Task: estimate the GGA-PBEsol result for Fe6CoPt [P4/mmm].
Answer: lattice constant a 4.045 Å and lattice constant c 5.758 Å

Task: estimate the LDA result for the point defect C_{N} (site 4 of 4) in alpha-trisilicon tetranitride (site fraction 1/16).
Answer: lattice constant a 7.774 Å, lattice constant c 5.611 Å, mean distance from the doped site to its 3 nearest neighbours 1.803 Å and change in volume per atom 0.999 %

Task: estimate the PBE+D3(BJ) result for WMoS3Te [P3m1].
Answer: lattice constant a 3.235 Å and lattice constant c 24.85 Å

Task: estimate the GGA-PBEsol result for the point defect Si_{C} in Ge7C [P-43m, no. 215] (site fraction 1/4).
Answer: lattice constant a 5.470 Å, mean distance from the doped site to its 4 nearest neighbours 2.462 Å and change in volume per atom 3.076 %